Simulation summary

formula & space group & system & functional & E_ZPL (electron capture, initial charge 0) [eV] & relaxation energy E_rel (electron capture, initial charge 0) [eV] & average phonon energy ⟨ħω⟩ for electron trapping at a defect of charge 0 [meV] & lower limit of the Huang-Rhys parameter for electron capture at q = 0 & classical electron capture barrier for charge state 0 [eV] & emission peak energy for radiative electron capture in charge state 0 [eV] \\
\hline
GaAlP₂ & P4̄m2, tetragonal & Ni substitutional on Ga & r²SCAN with HSE06 band edges & 1.33 & 0.28 & 29 & 9.8 & 0.96 & 1.04 \\